First-principles data

With r²SCAN, we obtain for Y2CoIr3Si4 (P-4m2) an ε2 at 3 eV excluding the intraband (Drude) term of 9.6 and an ε2 at 5 eV excluding the intraband (Drude) term of 7.4.
Calculations on Sr2Y3Te6 (C2/m, monoclinic) with r2SCAN+rVV10 yield an ε2 at 0.5 eV excluding the intraband (Drude) term of 0.06, an ε2 at 0.75 eV excluding the intraband (Drude) term of 0.02, an ε2 at 1 eV excluding the intraband (Drude) term of 0.01, an ε2 at 1.25 eV excluding the intraband (Drude) term of 0.05, an ε2 at 1.5 eV excluding the intraband (Drude) term of 0.10 and an ε2 at 2 eV excluding the intraband (Drude) term of 0.35.
With r²SCAN, we obtain for NiSnGe (Pnma, orthorhombic) an ε2 at 0.5 eV excluding the intraband (Drude) term of 57, an ε2 at 0.75 eV excluding the intraband (Drude) term of 26, an ε2 at 1 eV excluding the intraband (Drude) term of 21, an ε2 at 1.25 eV excluding the intraband (Drude) term of 22, an ε2 at 1.5 eV excluding the intraband (Drude) term of 23 and an ε2 at 2 eV excluding the intraband (Drude) term of 38.
With r²SCAN, we obtain for ZrNbCu2Si4 (P4mm) an ε2 at 0.5 eV excluding the intraband (Drude) term of 22, an ε2 at 0.75 eV excluding the intraband (Drude) term of 29, an ε2 at 1 eV excluding the intraband (Drude) term of 32, an ε2 at 1.25 eV excluding the intraband (Drude) term of 26, an ε2 at 1.5 eV excluding the intraband (Drude) term of 26 and an ε2 at 2 eV excluding the intraband (Drude) term of 29.
With r²SCAN, we obtain for Sc4PtAl3 (P4/mmm, tetragonal) an ε2 at 3 eV excluding the intraband (Drude) term of 12 and an ε2 at 5 eV excluding the intraband (Drude) term of 9.2.
With r²SCAN, we obtain for SrCu3Al5 (Cmcm, orthorhombic) an ε2 at 0.5 eV excluding the intraband (Drude) term of 53, an ε2 at 0.75 eV excluding the intraband (Drude) term of 45, an ε2 at 1 eV excluding the intraband (Drude) term of 44, an ε2 at 1.25 eV excluding the intraband (Drude) term of 32, an ε2 at 1.5 eV excluding the intraband (Drude) term of 30 and an ε2 at 2 eV excluding the intraband (Drude) term of 24.
Calculations on AgAl6 (P-1, triclinic) with r²SCAN yield an ε2 at 0.5 eV excluding the intraband (Drude) term of 164, an ε2 at 0.75 eV excluding the intraband (Drude) term of 76, an ε2 at 1 eV excluding the intraband (Drude) term of 43, an ε2 at 1.25 eV excluding the intraband (Drude) term of 28, an ε2 at 1.5 eV excluding the intraband (Drude) term of 23 and an ε2 at 2 eV excluding the intraband (Drude) term of 32.
Calculations on Zn3Ga2Sn (C2/m, monoclinic) with r²SCAN yield an ε2 at 0.5 eV excluding the intraband (Drude) term of 195, an ε2 at 0.75 eV excluding the intraband (Drude) term of 115, an ε2 at 1 eV excluding the intraband (Drude) term of 73, an ε2 at 1.25 eV excluding the intraband (Drude) term of 50, an ε2 at 1.5 eV excluding the intraband (Drude) term of 42 and an ε2 at 2 eV excluding the intraband (Drude) term of 26.
With r2SCAN+rVV10, we obtain for La2PS (P4/mmm) an ε2 at 0.5 eV excluding the intraband (Drude) term of 7.1, an ε2 at 0.75 eV excluding the intraband (Drude) term of 2.9, an ε2 at 1 eV excluding the intraband (Drude) term of 1.0, an ε2 at 1.25 eV excluding the intraband (Drude) term of 0.59, an ε2 at 1.5 eV excluding the intraband (Drude) term of 0.71 and an ε2 at 2 eV excluding the intraband (Drude) term of 2.8.
With r²SCAN, we obtain for NbPtAl (P6_3/mmc, hexagonal) an ε2 at 0.5 eV excluding the intraband (Drude) term of 70, an ε2 at 0.75 eV excluding the intraband (Drude) term of 44, an ε2 at 1 eV excluding the intraband (Drude) term of 47, an ε2 at 1.25 eV excluding the intraband (Drude) term of 36, an ε2 at 1.5 eV excluding the intraband (Drude) term of 29 and an ε2 at 2 eV excluding the intraband (Drude) term of 24.
With r²SCAN, we obtain for Hf8ON2 (C2/m, monoclinic) an ε2 at 0.5 eV excluding the intraband (Drude) term of 41, an ε2 at 0.75 eV excluding the intraband (Drude) term of 37, an ε2 at 1 eV excluding the intraband (Drude) term of 29, an ε2 at 1.25 eV excluding the intraband (Drude) term of 24, an ε2 at 1.5 eV excluding the intraband (Drude) term of 19 and an ε2 at 2 eV excluding the intraband (Drude) term of 16.
With r²SCAN, we obtain for SrAgGaGe2 (I-4m2, tetragonal) an ε2 at 3 eV excluding the intraband (Drude) term of 16 and an ε2 at 5 eV excluding the intraband (Drude) term of 6.3.